DFT results

formula & space group & method & Vickers hardness (empirical model) [GPa] & aggregate compressional wave velocity V$_{P}$ [km/s] & isotropic aggregate V$_{S}$ [km/s] & Θ$_{D}$ (elastic) [K] \\
\hline
InGa3Sb4 & P-43m & SG4 & 3.744 & 3.822 & 2.099 & 224.4 \\